Calculated properties

A substitutional indium impurity at the germanium site (next to 6 Se) in Sn$_{2}$Ge$_{2}$SSe$_{7}$ in P1, triclinic (sublattice concentration 1/4) was studied in vdW-DF3-opt1, where its computed energy gap between occupied and unoccupied states equals 0.000 eV.

Within HSE06, YSi2 in P6/mmm is found to have a computed VBM–CBM gap of 0.00 eV. Experimentally, YSi2 (phase not stated) has a band gap of 0 eV (metallic, no gap).

A (110)-oriented slab of YMnAu$_{4}$ (approximately 8 Å thick, with Pd on the outermost Au sites) was studied in PBEsol, where its mean NN distance equals 2.716 Å, its distance between the outermost atomic planes equals 5.267 Å and its nearest-neighbor distance between a substituted site and the rest of the film equals 2.603 Å.

Cd$_{9}$SnSe$_{8}$ in R3m, rhombohedral (large pair separation) was studied in PBE0-1/3 (remark: doubtful: it includes the strain energy of another functional's geometry), where its pair association energy (negative favors association) equals -0.330 eV.

Within LDA, SrCaAu$_{4}$Al$_{2}$ in C2/m, monoclinic is found to have a DOS near E$_{F}$ (about ±0.4 eV) of 0.431 states/eV per atom.

Within r2SCAN, Al substituting for Sn (site 1 of 2) in MgPbSn2Te4 in P2/m (1 in 8) is found to have an a-axis length of 7.705 Å, a b of 4.455 Å, a c-axis lattice parameter of 7.726 Å and a volumetric strain based on volume per atom of -1.345 %.

A neutral vacancy on the mercury sublattice (next to 3 Se and 1 Te) in Cd$_{4}$Hg$_{2}$Se$_{5}$Te in Cm, monoclinic (36-site supercell, all Δμ = 0 relative to the elemental phases) was studied in revTPSS (remark: doubtful: it includes the strain energy of another functional's geometry), where its formation enthalpy equals 1.75 eV.

Within HSE06, a neutral vacancy on the tantalum sublattice (site 2 of 2) in TaNbAsP in Cc, monoclinic (32-site supercell, all Δμ = 0 relative to the elemental phases) is found to have a formation enthalpy of 4.24 eV.

CaPd$_{6}$Cu$_{6}$ in C2/m, monoclinic was studied in PBEsol, where its DOS near E$_{F}$ (about ±0.4 eV) equals 0.402 states/eV per atom.

GaAl4P2As3 in R3m was studied in PBEsol (remark: without LO-TO splitting), where its maximum zone-center phonon frequency (no LO-TO splitting) equals 438 cm-1.

A neutral antimony self-interstitial in B$_{4}$P$_{3}$Sb in Amm2, orthorhombic (64-atom simulation cell) was studied in r2SCAN (remark: doubtful: a label or description may not fit the structure that was computed), where its max. displacement of host atoms equals 2.644 Å.

Within PBEsol, LaPdAuIn(11-20) surface in R3m, rhombohedral (4.7 Å slab) is found to have a γ$_{surf}$ of 0.95 J/m^2.

Ge substituting for Al (next to 2 Co and 6 Fe) in FeCoAl2 in Pmma (1 in 16) was studied in PBEsol, where its largest local spin magnetic moment μ$_{spin}$ equals 0.658 μ_B.

NaFeSO$_{4}$F in P-1, triclinic was studied in HSE06, where its computed energy gap between occupied and unoccupied states equals 4.364 eV and its largest local spin magnetic moment μ$_{spin}$ equals 3.536 μ_B.

A neutral vacancy on the zirconium sublattice (site 2 of 3) in Zr$_{8}$CO$_{3}$ in C2/m, monoclinic (36-site supercell, all Δμ = 0 relative to the elemental phases) was studied in HSE06 (remark: doubtful: it includes the strain energy of another functional's geometry), where its formation enthalpy equals 2.85 eV.

A neutral vacancy on the calcium sublattice (5-fold site) in Ca$_{5}$Ge$_{3}$ in I4/mcm, tetragonal (32-atom cell, Ge-rich growth conditions) was studied in optB88-vdW (remark: doubtful: it includes the strain energy of another functional's geometry), where its formation enthalpy equals 1.29 eV.